DFT results

We ran detailed balance with unit sticking on optB88-vdW//rev-vdW-DF2 on Ir(211) with adsorbed IrF3 (remark: the same calculation in rev-vdW-DF2 missed its lab check on binding energies; some starts fell apart, so it may be short-lived) and found that its log10 of the rate constant for desorption in s⁻¹ at 200 °C is -29.0, its log10 of the rate constant for desorption in s⁻¹ at 300 °C is -20.8 and its log10 of the rate constant for desorption in s⁻¹ at 400 °C is -15.1.
When CH2CCH2 adsorbed on Ru(0001) is calculated with detailed balance with unit sticking on RPBE//rev-vdW-DF2 (remark: the same calculation in rev-vdW-DF2 missed its lab check on binding energies), the log10 of the rate constant for desorption in s⁻¹ at 200 °C is 2.2, the log10 of the rate constant for desorption in s⁻¹ at 300 °C is 4.8 and the log10 of the rate constant for desorption in s⁻¹ at 400 °C is 6.7.
When HCHO on Hf/N-terminated HfN(100) is calculated with detailed balance with unit sticking on rev-vdW-DF2 (remark: this method missed its lab check on binding energies; the program warned about an electronic state), the log10 of the rate constant for desorption in s⁻¹ at 200 °C is -7.6, the log10 of the rate constant for desorption in s⁻¹ at 300 °C is -3.3 and the log10 of the rate constant for desorption in s⁻¹ at 400 °C is -0.4.
We ran detailed balance with unit sticking on RPBE//rev-vdW-DF2 on SiH2I2 adsorbed on Cu(111) (remark: the same calculation in rev-vdW-DF2 missed its lab check on binding energies; an adsorbate has partly split; some starts fell apart, so it may be short-lived) and found that its log10 of the rate constant for desorption in s⁻¹ at 200 °C is 9.5, its log10 of the rate constant for desorption in s⁻¹ at 300 °C is 10.7 and its log10 of the rate constant for desorption in s⁻¹ at 400 °C is 11.4.
We ran detailed balance with unit sticking on rev-vdW-DF2 on Rh(211) with adsorbed BH3 (remark: this method missed its lab check on binding energies) and found that its log10 of the rate constant for desorption in s⁻¹ at 200 °C is -12.5, its log10 of the rate constant for desorption in s⁻¹ at 300 °C is -7.4 and its log10 of the rate constant for desorption in s⁻¹ at 400 °C is -3.9.
We ran detailed balance with unit sticking on r2SCAN+rVV10//rev-vdW-DF2 on W(110) with adsorbed CH3NH2 (remark: the same calculation in rev-vdW-DF2 missed its lab check on binding energies) and found that its log10 of the rate constant for desorption in s⁻¹ at 200 °C is 1.2, its log10 of the rate constant for desorption in s⁻¹ at 300 °C is 3.8 and its log10 of the rate constant for desorption in s⁻¹ at 400 °C is 5.6.
When adsorbed NiF2 on Ni–Si-terminated NiSi(010) (lattice constants ordered b < a < c) is calculated with detailed balance with unit sticking on rev-vdW-DF2 (remark: this method missed its lab check on binding energies; some starts fell apart, so it may be short-lived), the log10 of the rate constant for desorption in s⁻¹ at 200 °C is -17.5, the log10 of the rate constant for desorption in s⁻¹ at 300 °C is -11.5 and the log10 of the rate constant for desorption in s⁻¹ at 400 °C is -7.4.
When AlH2F adsorbed on Al/Rh-terminated RhAl(110) is calculated with detailed balance with unit sticking on RPBE//rev-vdW-DF2 (remark: the same calculation in rev-vdW-DF2 missed its lab check on binding energies), the log10 of the rate constant for desorption in s⁻¹ at 200 °C is -11.1, the log10 of the rate constant for desorption in s⁻¹ at 300 °C is -6.4 and the log10 of the rate constant for desorption in s⁻¹ at 400 °C is -3.2.